GaScMgS4 in Imma, P_S defect (next to 1 Ga, 1 Mg and 2 Sc), 1 out of 16
functional: LC-ωPBE
theoretical widest gap near the Fermi level: 5.649 eV
theoretical gap between filled and empty levels: 5.649 eV
net spin moment of the cell: 1 μB
largest spin moment on one atom: 0.456 μB